DFT (r2SCAN) gives NaLi2PaS4 in P2/m a mean Bader basin volume (Na) of 8.5 Å³, a mean Bader basin volume (Li) of 4.0 Å³, a mean Bader basin volume (Pa) of 18.6 Å³ and a mean Bader basin volume (S) of 32.1 Å³. DFT (r2SCAN) gives SrCaRh2In4 in Amm2, no. 38 a mean Bader basin volume (Sr) of 18.9 Å³, a mean Bader basin volume (Ca) of 14.8 Å³, a mean Bader basin volume (Rh) of 24.7 Å³ and a mean Bader basin volume (In) of 25.4 Å³.